{"compound": "orthorhombic Y3Ge5", "system": "(010) facet, Ge termination above Y", "method": "r²SCAN", "E_surf [J/m²]": 0.82}
{"compound": "jeppeite (K2Ti6O13)", "system": "(100) facet, a half layer of O termination above K", "method": "r²SCAN", "E_surf [J/m²]": 0.71}